When the (11-20) surface plane of CsScMnBr6 (P312, trigonal) (6.8 Å thick film) is calculated with DFT (PBEsol), the E_surf is 0.12 J/m^2.

When Sb substituting for Se in MgIn2Se4 (Fd-3m) (3.12% Sb) is calculated with AM05, the cell spin magnetic moment is 1 Bohr magnetons and the maximum local spin moment is 0.173 Bohr magnetons.

We ran r2SCAN meta-GGA on a Sb dopant on a S site (4-fold site) in Ba2Cu3VS6 (C2/c, monoclinic) (site fraction 1/12) and found that its lattice parameter a is 15.38 Å, its cell parameter along the b axis is 9.013 Å, its cell length c is 10.86 Å, its average nearest-neighbor distance at the 4-coordinate dopant site is 2.572 Å and its per-atom volume change ΔV/V0 is 2.580 %.

When Cu substituting for Zn in BaZnSn2 (C2/c) (1 in 8) is calculated with HSE06 hybrid DFT, the energy of substitution is -0.01 eV.